DFT results

A Cd substitutional on Hf in m-hafnia (charge -1, spin 1/2, about C1 symmetry, nucleus: Hf with 7 O at 1.98 to 2.31 Å, 4.69 Å from the atom with the most spin) was studied in HSE (remark: this charge is never the stable one), where its atomic spin population (Voronoi partitioning) equals 0.002 electrons, its integrated p spin density inside the atomic PAW sphere equals 0.001 electrons and its d-projected spin magnetization within the atom's PAW sphere equals 0.001 electrons.